Q: What does detailed balance with unit sticking on r2SCAN+rVV10//rev-vdW-DF2 give for CH3 on Pt(111) (remark: the same calculation in rev-vdW-DF2 missed its lab check on binding energies)?
A: The log10 of the desorption rate constant in s⁻¹ (200 °C) is -6.8, the log10 of the desorption rate constant in s⁻¹ (300 °C) is -3.0 and the log10 of the desorption rate constant in s⁻¹ (400 °C) is -0.2.

Task: estimate the r2SCAN + Boltzmann transport result for L21 AlZrCu2 (remark: this method missed its lab check).
Answer: electron mean free path at 295 K, as ρλ over the phonon-limited resistivity 7.29 nm and current-weighted electron mean free path at 295 K 7.43 nm